| crystal | symmetry | method | result |
|---|---|---|---|
| ReCo2Si | Fm-3m, No. 225 | SevenNet-0 (machine-learned potential) | lowest q = 0 optical phonon frequency ν_opt (minus sign if imaginary) 126.5 cm^-1 |
| La3Sb2Te | P-3m1, No. 164 | OFR2 | volume 33.6 Å3/atom |
| BaIrSnO6 | P312, No. 149 | SevenNet-l3i5 (machine-learned potential) | bulk modulus 79 GPa |
| HfSn2SSe5 | P3m1, No. 156 | BEEF-vdW | directionally averaged hole effective mass (harmonic mean) 0.522 m0 |